We ran r²SCAN+rVV10 on Zn₂Nb₂Se₅ (P1, No. 1) and found that its volume is 22 A^3/atom.
We ran r²SCAN+U on Li₃CoRh₂O₆ (C2/m, No. 12) and found that its calculated min. direct gap is 1.73 eV.